DFT-r2SCAN predicts that orthorhombic erbium oxyfluoride (ErOF) (No. 62) has an E$_{form}$ of -4.24 eV/atom.